{"compound": "BaSr", "system": "slab model of the (10-10) surface, about 11 Å thick", "method": "LDA+U", "work function Φ [eV]": 2.58}
{"compound": "Ga2Te5", "space_group": "I4/m", "system": "Mn substituting for Te (4-fold site), 1 in 20", "method": "r²SCAN+rVV10", "total magnetic moment per cell [Bohr magnetons]": 5, "highest spin magnetic moment among all atomic sites [Bohr magnetons]": 4.635}
{"compound": "ScCoC2", "system": "slab model of the (100) surface, about 12 Å thick, with Ir for the outermost Co", "method": "DFT (PBEsol)", "density of electronic states g(E) within roughly 0.2 eV on either side of the Fermi level [states/eV per atom]": 0.298}
{"compound": "CoNiAu2Sn8", "space_group": "I4/mmm", "method": "DFT-LDA", "volume per atom [Å^3/atom]": 21.5}